Simulation summary

formula & symmetry & system & theory & result \\
\hline
GaB$_{3}$N$_{3}$P(11$\bar{2}$0) surface & P3m1, trigonal & 5.8 Å slab & DFT-HSE06 & electron affinity 3.43 eV \\
LaVOSe2 & C2/m & (010) surface, 7.8 Å film & DFT-PBEsol & density of states within about 0.2 eV of the Fermi level 0.440 states/eV per atom; spin polarisation near the Fermi level 97.95 %; largest spin moment on one atom 1.880 μB \\